Computed values

Compound & Space group & Theory & Result \\
\hline
Ir$_{6}$Pt$_{2}$B$_{8}$I & C2/m & r2SCAN meta-GGA & mean atomic volume 15.6 Å3/atom \\
CsAl3Si2F18 & P3m1 & r2SCAN meta-GGA & K$_{0}$ 24 GPa \\
SnIr$_{2}$Te$_{2}$S & Pm & r²SCAN+rVV10 & mean atomic volume 21.3 Å3/atom \\
Ta5SeS & I4mm & r²SCAN+D4 & mean atomic volume 18.0 Å3/atom \\
Al$_{2}$TiO$_{5}$ & P2/m & HSE06 hybrid DFT & calculated minimum vertical gap between the valence and conduction bands 4.14 eV \\
YZnWO$_{5}$ & Pbam & r2SCAN meta-GGA & ΔE$_{f}$ -2.61 eV per atom \\
ScInAl$_{2}$O$_{6}$ & P$\bar{3}$m1 & DD-RSH-CAM with spin-orbit coupling & calculated band gap 5.98 eV \\
Li$_{8}$TlPb$_{2}$BiO$_{12}$ & P2 & r2SCAN meta-GGA & signed distance to the hull of all other phases (positive above) 10 meV/atom \\